First-principles data

Compound; System; Theory; Remark; Result
amorphous SiO2 with 4.1 OH per nm²; "dicarbonyl(cyclopentadienyl)(ethyl)ruthenium adsorbed on a full inhibitor layer of acetic acid (bound by AcOH + OH* → C2H3O2* + H2O; 3.4 per nm²), less one molecule per cell,, 1.45 nm² cell"; transition-state theory on rev-vdW-DF2//r2SCAN+rVV10; "not checked against measurements; one patch of a glass that a learned potential made; the slab has a lower form; with estimated vibrations"; log10 of the molecular desorption rate constant in s⁻¹ at 150 °C 11.9
bare copper(111); "H2 adsorbed on a full inhibitor layer of butyl(dimethylamino)dimethylsilane (bound by SiMe2(nBu)(NMe2) → SiC8H20N* + ½ H2; 1.3 per nm²), 1.48 nm² cell"; transition-state theory on rev-vdW-DF2//r2SCAN+rVV10; r2SCAN+rVV10 missed its lab check on layers' densities and losses; "log10 of the molecular desorption rate constant in s⁻¹ at 150 °C 12.6; log10 of the molecular desorption rate constant in s⁻¹ at 250 °C 12.7; log10 of the molecular desorption rate constant in s⁻¹ at 350 °C 12.7; log10 of the molecular desorption rate constant in s⁻¹ at 450 °C 12.6"